Relaxed structures from a DFT study of N on O's site near the interface of amorphous HfO2 on amorphous InGaZn4O7

They can include metastable forms and reference structures, such as a clean host or a free molecule. Learned potentials proposed many of the starting structures, and made any amorphous part.

A periodic cell (Ga22Hf80In22NO313Zn88, charge -1), relaxed in HSE06:
526
Lattice="11 11 0 -11 11 0 0 0 26.5684" pbc="T T T"
O -6.6 8.616 0.093
O 4.398 8.629 0.135
O -0.046 7.119 0.547
O 2.95 17.478 0.638
O -0.059 18.12 0.552
O 2.952 6.501 0.654
In 1.475 13.535 0.839
In 1.453 2.51 0.852
O -4.213 8.975 0.885
O 6.789 8.974 0.894
O -1.275 9.504 0.878
O -1.282 20.503 0.867
Zn 0.17 21.784 1.035
Zn -3.658 7.105 1.091
Zn 0.173 10.793 1.051
Zn -3.657 18.099 1.096
O -4.83 5.549 1.315
O -4.835 16.543 1.316
Zn -8.15 8.385 1.358
Zn 2.859 8.387 1.417
Zn -5.103 12.787 1.395
Zn 5.902 12.803 1.417
O 1.304 4.479 1.468
O -9.146 9.964 1.542
O 1.86 9.973 1.54
In -3.006 10.516 1.546
In 7.993 10.521 1.549
O -5.856 10.978 1.491
O 5.167 10.986 1.513
O 1.303 15.493 1.464
Zn 4.41 17.021 1.936
O -0.139 1.584 2.024
Zn 4.417 6.034 1.951
O -0.126 12.596 2.014
Zn -0.826 7.922 2.177
Zn -7.684 11.072 2.176
Zn 3.328 11.084 2.167
Zn -0.829 18.931 2.176
O -3.178 12.431 2.279
O 7.816 12.435 2.289
Zn -5.451 9.182 2.45
Zn 5.552 9.167 2.466
O -8.384 12.873 2.482
O 2.628 12.888 2.469
O -5.605 14.215 2.58
O 5.398 14.236 2.597
O -2.109 4.119 2.7
Zn -4.088 4.378 2.706
O -2.113 15.118 2.689
Zn -4.093 15.361 2.698
Ga -1.7 2.359 2.768
O -2.567 7.238 2.778
O -6.746 7.836 2.81
Ga -1.695 13.36 2.756
O -2.567 18.24 2.779
O 4.253 7.828 2.854
Zn 1.48 5.18 3.212
Zn 1.483 16.187 3.214
O 3.462 5.444 3.619
O -3.944 9.959 3.556
O 7.059 9.959 3.562
O 3.462 16.463 3.624
Zn 0.985 1.854 3.725
O 0.115 6.502 3.67
Zn 0.991 12.857 3.715
In -7.265 14.219 3.729
In 3.737 14.227 3.739
O 0.115 17.5 3.674
O -0.734 9.164 3.923
O -0.727 20.164 3.925
O -7.009 10.574 4.018
O 3.986 10.59 4.021
In -1.959 5.702 4.129
In -1.964 16.698 4.121
O 1.731 3.541 4.44
Zn -2.793 8.652 4.391
Zn 8.212 8.653 4.397
Zn -5.212 11.223 4.392
Zn 5.788 11.223 4.392
O 1.734 14.543 4.438
O -1.038 1.876 4.504
Ga 3.667 7.096 4.547
O -1.037 12.876 4.493
Ga 3.702 18.137 4.498
O -3.916 4.886 4.631
O 2.2 8.345 4.609
O -3.923 15.878 4.62
O 2.212 19.339 4.627
Zn -0.862 10.939 4.718
Zn 10.138 10.936 4.724
Ga 0.408 7.946 4.781
Ga 0.415 18.941 4.783
O -5.992 13.08 5.04
O 5.012 13.086 5.045
O -9.719 11.308 5.107
O 1.279 11.309 5.099
Ga -8.258 10.04 5.185
Ga 2.738 10.037 5.179
Zn -4.647 14.371 5.5
Zn 6.357 14.377 5.505
O -2.726 7.196 5.668
O -5.941 7.414 5.685
O 5.05 7.401 5.704
O -2.734 18.19 5.664
Zn 1.031 4.676 5.927
O -0.971 4.955 5.866
Zn 1.012 15.662 5.932
O -0.986 15.946 5.859
Zn -1.441 3.057 6.101
Zn -4.481 6.154 6.093
O -2.086 10.447 6.127
O 8.906 10.441 6.127
Zn -1.447 14.048 6.093
Zn -4.482 17.147 6.084
O 2.328 6.062 6.347
O -4.976 10.863 6.379
O 6.016 10.86 6.382
O 2.275 17.03 6.416
O 0.067 7.934 6.578
O 0.05 18.934 6.575
Ga 1.187 1.346 6.663
Ga 1.189 12.338 6.66
O -3.239 13.43 6.744
O 7.764 13.431 6.748
Zn -5.645 8.999 6.774
Zn 5.356 8.994 6.77
Zn -6.332 12.302 6.771
Zn 4.671 12.309 6.774
O 0.449 2.982 6.933
O 3.313 9.531 6.889
O -7.657 9.569 6.889
O 0.44 13.968 6.934
O -5.643 15.522 6.901
O 5.358 15.53 6.907
Ga -3.314 11.521 6.954
Ga 7.683 11.521 6.955
In -1.544 6.568 7.325
In -1.55 17.564 7.317
Zn -0.826 9.565 7.366
O 2.855 12.141 7.419
O -8.149 12.159 7.426
Zn -0.826 20.567 7.369
Zn 3.699 5.294 7.502
Zn 3.69 16.281 7.506
Zn 1.962 7.615 7.59
Zn 1.911 18.566 7.635
O 0.137 0.276 7.731
O 0.155 11.26 7.735
O -3.369 5.538 8.001
O -3.371 16.534 7.995
O -4.661 8.348 8.371
O 6.341 8.349 8.37
In -4.42 14.668 8.43
In 6.581 14.671 8.437
Ga -8.33 10.451 8.474
Ga 2.667 10.452 8.479
O -5.749 13.025 8.501
O 5.25 13.028 8.505
Zn 0.649 3.892 8.727
O -0.323 5.575 8.736
Zn 0.648 14.889 8.726
O -0.322 16.575 8.725
O -1.61 8.391 8.752
O -3.295 11.263 8.759
O 7.699 11.264 8.761
O -1.61 19.394 8.756
O 1.474 20.066 8.841
O 2.611 4.144 8.923
O 3.51 6.888 8.876
O 1.486 9.062 8.859
O 2.61 15.13 8.938
O 3.507 17.886 8.891
Zn 3.33 13.344 9.223
Zn -7.674 13.351 9.211
Ga 0.258 0.921 9.459
Zn -6.366 8.352 9.497
Zn 4.634 8.355 9.49
Ga 0.263 11.916 9.46
In -4.256 6.466 9.628
O -6.801 10.251 9.608
O 4.201 10.252 9.607
Zn -5.256 11.542 9.625
Zn 5.746 11.545 9.631
In -4.261 17.468 9.616
O -0.296 2.591 9.821
In -3.298 9.345 9.811
In 7.703 9.347 9.81
O -8.945 11.757 9.841
O 2.061 11.763 9.846
O -0.302 13.583 9.816
O -5.636 15.9 10.04
O 5.372 15.893 10.046
In -0.063 8.935 10.288
In -0.062 19.949 10.294
O -0.869 10.867 10.395
O 10.122 10.88 10.399
Zn -2.737 12.357 10.437
Zn 8.266 12.352 10.447
O -3.629 14.124 10.4
O 7.379 14.121 10.408
In 3.317 5.507 10.468
Ga -0.722 5.92 10.468
In 3.327 16.498 10.472
Ga -0.726 16.93 10.456
O -2.566 6.115 10.887
O -4.924 7.994 10.876
O 6.074 7.994 10.87
O -2.57 17.123 10.875
O -6.918 13.089 11.039
O 4.096 13.079 11.049
O 0.512 7.128 11.078
O -4.088 10.987 11.095
O 6.912 10.986 11.103
O 0.52 18.131 11.055
Zn -5.425 14.349 11.368
Zn 5.586 14.343 11.378
O -2.062 8.865 11.488
In -7.667 10.982 11.538
In 3.342 10.977 11.545
O -2.062 19.87 11.489
Zn -2.571 4.266 11.646
Zn -2.573 15.273 11.627
O -0.572 4.556 11.717
O -0.573 15.558 11.698
Zn -0.234 2.628 11.781
Zn -0.233 13.629 11.776
O -9.403 9.805 11.922
O 1.605 9.811 11.938
O 2.309 4.608 12.087
O 3.712 6.936 12.052
O 2.316 15.598 12.087
O 3.723 17.925 12.057
Zn 2.061 18.956 12.15
Zn 2.051 7.96 12.173
Zn -1.574 10.617 12.245
Zn 9.42 10.617 12.257
O -1.917 12.599 12.295
O 9.084 12.599 12.311
Zn -8.247 13.673 12.401
Zn 2.759 13.663 12.403
Zn -2.702 18.394 12.547
Zn -2.683 7.387 12.555
Ga -5.83 7.954 12.6
Ga 5.166 7.956 12.587
O -6.278 9.747 12.583
O 4.728 9.746 12.593
Zn -4.623 10.791 12.947
O 1.027 1.832 12.967
Zn 6.385 10.79 12.961
O 1.028 12.833 12.964
Zn 0.535 5.463 13.093
Zn 0.562 16.445 13.063
O -5.861 15.014 13.169
O 5.152 15.016 13.175
O -4.437 7.028 13.423
O 6.544 7.033 13.424
O -7.272 11.946 13.45
O 3.729 11.94 13.462
O -2.83 15.099 13.544
O -2.815 4.097 13.566
Zn 3.469 5.096 13.644
Zn 3.483 16.092 13.643
Zn -9.952 10.859 13.694
Zn 1.051 10.86 13.694
O 1.399 7.124 13.784
O -4.458 12.623 13.784
O 6.548 12.625 13.796
O 1.404 18.11 13.751
O -1.432 6.65 13.889
O -0.793 9.968 13.878
Ga -2.73 13.274 13.868
Ga 8.279 13.271 13.889
O -1.448 17.658 13.866
O -0.79 20.964 13.886
Zn -4.5 5.089 13.978
Zn -4.52 16.09 13.976
O -3.818 9.596 14.281
O 7.192 9.593 14.289
Zn -0.245 19.107 14.33
O 2.949 3.194 14.405
Zn -0.251 8.121 14.357
O 2.955 14.194 14.4
O -0.075 4.262 14.643
Zn -6.922 10.265 14.602
Zn 4.076 10.265 14.62
O -0.076 15.255 14.611
O -6.463 8.193 14.69
O 4.521 8.208 14.724
Hf -6.194 13.241 14.682
Hf 4.81 13.239 14.692
O -8.805 9.714 14.868
O 2.186 9.721 14.896
Hf 1.127 2.679 14.984
Hf 1.134 13.689 14.979
O -1.688 12.528 15.182
O 9.323 12.532 15.206
Hf -1.731 16.248 15.322
Hf -1.719 5.254 15.369
O 3.103 5.756 15.448
Hf 2.583 7.715 15.432
Hf -2.248 10.33 15.381
Hf 8.767 10.309 15.404
O 3.101 16.751 15.449
Hf 2.587 18.707 15.4
Hf -4.477 7.85 15.529
Hf 6.523 7.853 15.535
O -3.727 5.895 15.618
O -10.009 11.843 15.584
O 0.982 11.854 15.586
O -3.737 16.894 15.605
O -6.231 11.691 16.014
O 4.773 11.694 16.022
O -5.903 14.77 16.039
O 5.09 14.773 16.047
O -2.515 8.346 16.11
O 0.661 18.905 16.128
O -2.521 19.344 16.126
O -2.808 3.755 16.238
O 0.653 7.931 16.171
O -2.818 14.752 16.214
O -3.462 11.47 16.541
O 7.542 11.456 16.544
O -0.736 9.989 16.613
O -0.717 20.97 16.638
O 1.815 3.308 16.803
O 1.812 14.32 16.799
Hf -9.662 10.26 16.863
Hf 1.316 10.285 16.869
O -5.613 6.583 17.007
O 5.396 6.581 17.016
O -5.114 9.112 17
O 5.878 9.107 17.013
Hf 3.377 4.623 17.131
O -1.18 6.029 17.145
O -8.056 8.771 17.144
Hf 3.364 15.64 17.146
O -1.195 17.006 17.083
O 2.908 8.782 17.191
Hf -2.276 13.077 17.231
Hf 8.72 13.058 17.248
Hf -4.414 4.716 17.374
Hf -4.398 15.727 17.376
Hf -0.889 8.039 17.482
Hf -0.856 18.994 17.479
Hf -5.148 11.08 17.664
Hf 5.855 11.074 17.677
O -0.769 3.503 18.07
O -9.065 11.698 18.076
O 1.943 11.715 18.069
O -0.765 14.509 18.068
Hf -6.514 7.936 18.18
Hf 4.478 7.932 18.187
O -0.842 1.021 18.295
O 2.977 6.235 18.298
O -0.845 12.031 18.28
O -3.75 13.885 18.335
O 7.231 13.883 18.333
O 2.973 17.247 18.328
Hf 0.897 2.302 18.51
Hf 0.896 13.311 18.51
O -6.114 15.269 18.493
O 4.873 15.276 18.501
O 0.328 9.418 18.646
O 0.472 20.267 18.578
O -3.335 5.822 18.738
O -3.302 16.829 18.731
O -2.251 8.679 18.916
O -2.186 19.66 18.941
O -6.251 9.89 18.963
O 4.736 9.88 18.971
O -3.496 11.315 18.997
O 7.476 11.324 19.003
O 2.322 3.818 19.185
Hf -1.477 5.088 19.195
O -5.905 12.5 19.199
O 5.07 12.491 19.205
O 2.307 14.816 19.187
Hf -1.422 16.122 19.183
O 0.203 17.711 19.244
O 0.318 6.902 19.33
Hf -1.638 10.618 19.569
Hf 9.384 10.612 19.614
O -5.372 7.432 19.837
O 5.639 7.421 19.826
Hf 1.848 5.693 20.068
Hf -6.825 14.233 20.087
Hf 4.168 14.231 20.088
Hf 1.823 16.684 20.088
Hf -3.345 7.695 20.29
Hf 7.664 7.687 20.28
Hf -3.791 13.002 20.317
Hf 7.18 12.991 20.314
O -2.377 3.655 20.387
Hf 1.066 8.774 20.37
O -2.358 14.643 20.402
Hf 1.074 19.848 20.396
O 0.633 2.053 20.515
O 0.62 12.998 20.511
O 2.765 7.585 20.592
O -8.555 10.296 20.558
O 2.387 10.323 20.568
Hf -6.633 10.992 20.554
Hf 4.343 10.975 20.553
O -0.062 4.702 20.716
O 2.738 18.528 20.668
O -2.014 12.134 20.841
O 8.948 12.159 20.84
O -0.072 15.658 20.767
O -2.017 6.414 20.916
O -2.033 17.402 20.942
O -0.129 10.345 21.05
O -5.114 14.416 21.106
O 5.873 14.417 21.11
N -0.125 21.351 21.051
O 3.571 5.017 21.159
O -7.688 12.669 21.151
O 3.32 12.672 21.174
O 3.527 15.941 21.202
O -2.652 9.525 21.283
O 8.275 9.522 21.28
O -4.831 11.526 21.425
O 6.135 11.524 21.437
Hf -0.999 2.742 21.569
Hf -0.99 13.75 21.574
Hf -6.323 7.398 21.674
Hf 4.685 7.381 21.656
Hf -9.478 11.681 21.799
Hf 1.574 11.727 21.839
O -6.271 9.449 21.883
O 4.703 9.438 21.883
O -0.053 7.996 22.064
O -0.047 18.939 22.095
O -4.281 7.984 22.154
O 6.693 7.957 22.157
O 1.408 5.97 22.296
O 1.389 16.91 22.332
Hf -0.771 5.898 22.443
Hf -0.798 16.893 22.473
O -5.263 5.892 22.633
O 5.691 5.869 22.659
Hf -4.397 10.037 22.703
Hf 6.582 10.027 22.7
O -3.163 13.521 22.672
O 7.833 13.54 22.675
Hf -1.111 9.873 22.846
Hf -1.141 20.819 22.79
O -0.161 1.237 22.932
O 1.688 14.208 22.943
O 1.785 3.346 23.035
O -9.278 9.682 23.012
O 1.62 9.729 22.998
O -0.166 12.136 22.956
Hf -4.456 15.068 22.964
Hf 6.522 15.074 22.968
Hf 3.016 4.753 23.138
Hf 2.905 15.637 23.136
O -0.691 3.962 23.183
O -0.723 14.935 23.225
O 3.548 7.269 23.348
O -2.727 5.491 23.423
O -2.76 16.474 23.422
O 3.571 18.292 23.374
Hf 1.522 7.722 23.46
Hf 1.535 18.692 23.467
O -2.716 10.883 23.563
O 8.268 10.867 23.551
O -6.369 14.487 23.635
O 4.602 14.483 23.63
O -2.161 8.274 23.787
O -8.69 12.013 23.765
O 2.388 11.983 23.772
O -2.18 19.217 23.772
Hf -3.884 7.078 24.083
Hf -3.906 18.066 24.092
O -5.275 11.592 24.222
O 5.716 11.599 24.244
Hf 0.563 2.486 24.473
O -0.034 6.728 24.478
O -4.929 8.896 24.486
O 6.033 8.884 24.494
Hf 0.51 13.462 24.499
O -0.048 17.694 24.504
Hf -3.261 12.508 24.638
Hf 7.771 12.504 24.623
O -0.209 9.665 24.737
O -0.214 20.642 24.688
Hf -6.972 12.89 24.831
O 2.452 16.671 24.849
Zn -1.861 4.137 24.872
O 2.471 5.692 24.876
Hf 4.064 12.883 24.855
Zn -1.875 15.133 24.91
Hf -9.169 10.42 24.966
Hf 1.843 10.444 24.983
O -3.821 14.579 24.967
O 7.169 14.575 24.958
O -1.458 2.115 25.095
O -1.474 13.089 25.118
O -5.395 6.121 25.248
O 5.581 6.12 25.265
O 2.163 8.434 25.27
O 2.125 19.394 25.304
Hf -7.091 7.15 25.45
Hf 3.907 7.184 25.465
O 2.401 2.889 25.628
Hf -1.148 8.096 25.636
O 2.381 13.909 25.572
Hf -1.154 19.09 25.622
O -0.01 4.115 25.736
O -7.344 11.015 25.714
O 3.659 11.03 25.769
O -0.023 15.097 25.76
O -2.803 6.993 25.902
O -2.813 17.989 25.905
O 0.815 0.867 26.042
Hf -5.446 10.192 26.027
Hf 5.562 10.194 26.049
O 0.821 11.882 26.048
O -3.732 11.397 26.308
O 7.281 11.397 26.303
Zn -5.112 15.396 26.251
Zn 5.912 15.404 26.252
Hf 1.092 5.641 26.399
O -5.898 13.593 26.35
O 5.089 13.619 26.386
Hf 1.078 16.653 26.387
